formula	system	method	remark	result
gallium zinc oxide (amorphous, 1 Ga per 1 Zn)	Zn atom (bonded to 4 O; 3.61 Å from the defect) at interstitial H (charge -1; as H on metal; nearest metals Zn at 1.7 Å, Zn at 1.8 Å, Zn at 2.3 Å, Zn at 2.4 Å and Zn at 2.7 Å)	HSE06 on r2SCAN geometries	such values missed their lab check; a learned potential made the glass; usually not the lowest form at this charge; includes a lasting rearrangement of the glass	⁶⁷Zn NQCC (C_Q) -19.3 MHz
a-InGaZnO (In:Ga:Zn = 2:1:2)	Zn atom (bonded to 4 O; 2.61 Å from the defect) at an O vacancy (charge 0; the missing O was bonded to 1 In, 1 Ga and 1 Zn; nearest metals Ga at 1.7 Å, Zn at 1.8 Å, Zn at 2.6 Å, In at 2.9 Å and Ga at 3.7 Å)	HSE06 on r2SCAN geometries	such values missed their lab check; a learned potential made the glass	⁶⁷Zn NQCC (C_Q) 21.4 MHz
a-InGaZnO (In:Ga:Zn = 2:3:1)	Zn atom (bonded to 4 O; 3.25 Å from the defect) at interstitial H (charge -1; as a hydroxyl; nearest metals Ga at 2.1 Å, Ga at 2.3 Å, In at 2.4 Å, Zn at 2.7 Å and Zn at 3.2 Å)	LAK on r2SCAN geometries	such values missed their lab check; a learned potential made the glass; the structure isn't a minimum in HSE06; metals trap two of the electrons, and in HSE06 such forms are almost never as stable as charge +1	⁶⁷Zn NQCC (C_Q) 18.2 MHz
indium zinc oxide (amorphous, 2 In per 1 Zn)	Zn atom (bonded to 4 O at 1.91 to 2.03 Å), quenched structure 8, no defects	r²SCAN	such values missed their lab check; a learned potential made the glass	⁶⁷Zn NQCC (C_Q) 21.4 MHz; quadrupolar asymmetry 0.51
gallium zinc oxide (amorphous, 1 Ga per 2 Zn)	Zn atom (with a share of the trapped electrons; neighbours O at 2.08 and 2.21 Å; H at 1.69 Å; nearest metal Ga at 2.52 Å; 1.36 Å from the defect) at an O vacancy holding one H (charge -1; as H on metal; the missing O was bonded to 1 Ga and 2 Zn; nearest metals Zn at 1.4 Å, Ga at 1.6 Å, Zn at 2.3 Å, Zn at 3.2 Å and Zn at 3.3 Å)	HSE06 on r2SCAN geometries	such values missed their lab check; a learned potential made the glass; metals trap two of the electrons, and in HSE06 such forms are almost never as stable as charge +1	⁶⁷Zn NQCC (C_Q) 25.6 MHz; quadrupolar asymmetry 0.71
indium zinc oxide (amorphous, 1 In per 5 Zn)	Zn atom (bonded to 4 O; 2.90 Å from the defect) at interstitial H (charge +1; as a hydroxyl; nearest metals Zn at 2.4 Å, Zn at 2.6 Å, Zn at 2.6 Å, Zn at 2.8 Å and Zn at 2.9 Å)	r²SCAN	such values missed their lab check; a learned potential made the glass; includes a lasting rearrangement of the glass	⁶⁷Zn NQCC (C_Q) 34.9 MHz; quadrupolar asymmetry 0.43
gallium zinc oxide (amorphous, 1 Ga per 5 Zn)	Zn atom (bonded to 3 O and 1 H; to 4 O without the defect; 1.74 Å from the defect) at an O vacancy holding two H (charge 0; as two H on metals; the missing O was bonded to 1 Ga and 3 Zn; nearest metals Ga at 1.6 Å, Zn at 2.1 Å, Zn at 2.2 Å, Zn at 3.0 Å and Zn at 3.5 Å)	LAK on r2SCAN geometries	such values missed their lab check; a learned potential made the glass; includes a lasting rearrangement of the glass	⁶⁷Zn NQCC (C_Q) -17.5 MHz
amorphous In-Ga-Zn oxide (In:Ga:Zn = 5:1:3)	Zn atom (bonded to 4 O and 1 H; to 5 O without the defect; 1.72 Å from the defect) at an O vacancy holding two H (charge 0; as two H on metals; the missing O was bonded to 2 In, 1 Ga and 1 Zn; nearest metals Zn at 2.1 Å, Ga at 2.1 Å, In at 2.2 Å, In at 2.3 Å and In at 3.4 Å)	LAK on r2SCAN geometries	such values missed their lab check; a learned potential made the glass	⁶⁷Zn NQCC (C_Q) 15.5 MHz
a-InGaZnO (In:Ga:Zn = 2:1:3)	Zn atom (bonded to 4 O at 1.89 to 2.02 Å), quenched structure 7, no defects	r²SCAN	such values missed their lab check; a learned potential made the glass	⁶⁷Zn NQCC (C_Q) 13.7 MHz; quadrupolar asymmetry 0.81
amorphous In-Zn oxide (In:Zn = 1:2)	Zn atom (bonded to 5 O; 3.22 Å from the defect) at an O vacancy (charge 0; the missing O was bonded to 2 In and 2 Zn; nearest metals In at 1.7 Å, Zn at 2.1 Å, Zn at 2.4 Å, In at 2.6 Å and Zn at 3.2 Å)	HSE06 on r2SCAN geometries	such values missed their lab check; a learned potential made the glass; it may ionize in a larger cell	⁶⁷Zn NQCC (C_Q) 29.8 MHz
gallium zinc oxide (amorphous, 2 Ga per 1 Zn)	Zn atom (with a share of the trapped electrons; neighbours O at 1.99, 2.03 and 2.10 Å; nearest metal Ga at 2.46 Å; 1.85 Å from the defect) at an O vacancy with one H 2.2 Å away (charge -1; as H on metal; the missing O was bonded to 2 Ga and 1 Zn; the metals nearest to the vacant site are Ga at 1.2 Å, Zn at 1.9 Å, Ga at 2.4 Å, Ga at 2.7 Å and Zn at 3.1 Å)	LAK on r2SCAN geometries	such values missed their lab check; a learned potential made the glass; metals trap two of the electrons	⁶⁷Zn NQCC (C_Q) 20.1 MHz; quadrupolar asymmetry 0.22
indium zinc oxide (amorphous, 1 In per 3 Zn)	Zn atom (bonded to 4 O; 2.53 Å from the defect) at an O vacancy with one H 3.4 Å away (charge -1; as H on metal; the missing O was bonded to 4 Zn; the metals nearest to the vacant site are In at 1.8 Å, Zn at 1.9 Å, Zn at 1.9 Å, Zn at 2.7 Å and Zn at 3.1 Å)	LAK on r2SCAN geometries	such values missed their lab check; a learned potential made the glass; it may ionize in a larger cell; metals trap two of the electrons, and in HSE06 such forms are almost never as stable as charge +1	⁶⁷Zn NQCC (C_Q) 33.7 MHz
amorphous In-Ga-Zn oxide (In:Ga:Zn = 1:3:6)	Zn atom (bonded to 4 O; 3.89 Å from the defect) at interstitial H (charge -1; as H on metal; nearest metals Zn at 1.7 Å, Zn at 1.8 Å, Zn at 1.9 Å, Zn at 2.4 Å and Ga at 3.1 Å)	LAK on r2SCAN geometries	such values missed their lab check; a learned potential made the glass; usually not the lowest form at this charge; includes a lasting rearrangement of the glass	⁶⁷Zn NQCC (C_Q) -16.2 MHz
amorphous In-Ga-Zn oxide (In:Ga:Zn = 3:1:1)	Zn atom (bonded to 4 O; 2.51 Å from the defect) at interstitial H (charge -1; as a hydroxyl; nearest metals Zn at 2.3 Å, In at 2.5 Å, Zn at 2.5 Å, In at 2.7 Å and In at 3.0 Å)	HSE06 on r2SCAN geometries	such values missed their lab check; a learned potential made the glass; metals trap two of the electrons, and in HSE06 such forms are almost never as stable as charge +1	⁶⁷Zn NQCC (C_Q) -31.3 MHz
a-InGaZnO (In:Ga:Zn = 5:1:6)	Zn atom (bonded to 4 O; 2.46 Å from the defect) at interstitial H (charge -1; as a hydroxyl; nearest metals Zn at 2.5 Å, Zn at 2.6 Å, Ga at 2.7 Å, In at 2.7 Å and In at 2.8 Å)	r²SCAN	such values missed their lab check; a learned potential made the glass; it may ionize in a larger cell; metals trap two of the electrons, and in HSE06 such forms are almost never as stable as charge +1; includes a lasting rearrangement of the glass	⁶⁷Zn NQCC (C_Q) 29.9 MHz; quadrupolar asymmetry 0.67
indium zinc oxide (amorphous, 5 In per 1 Zn)	Zn atom (bonded to 4 O at 1.91 to 2.04 Å), quenched structure 4, no defects	r²SCAN	such values missed their lab check; a learned potential made the glass	⁶⁷Zn NQCC (C_Q) 29.0 MHz; quadrupolar asymmetry 0.12